| crystal | symmetry | system | expt. | theory | calculated band gap [eV] |
|---|---|---|---|---|---|
| SrTiV2O8 | P-3m1 | +2.4% biaxial strain in the (11-20) plane | - | HSE06 hybrid DFT | 3.74 |
| Ga4SbAs3 | Cm, #8 | -1.5% uniaxial strain along [001] | GaAs0.75Sb0.25 (alloy, F-43m): band gap 1.08 eV (film, 300 K, photoemission) | DFT-LDA | 0.00 |